{"formula": "BaCuZnIn", "sg": "R3m", "xc": "PET-OMAD-S (machine-learned potential)", "remark": "without LO-TO splitting", "highest zone-center phonon frequency [cm⁻¹]": 175}
{"formula": "VInF3", "sg": "Pm-3m", "case": "(111) in-plane biaxial strain of -3%, no out-of-plane cell relaxation", "xc": "HSE06 hybrid DFT", "net magnetic moment [μB per atom]": 0.0}
{"formula": "Ga4SiO8", "sg": "C2/m", "case": "+1.5% isotropic strain within the (001) plane", "xc": "rev-vdW-DF2", "computed band gap [eV]": 2.5}
{"formula": "LiC2S2", "sg": "C2/m", "xc": "AFQMC", "cohesive energy [eV/atom]": 4.660}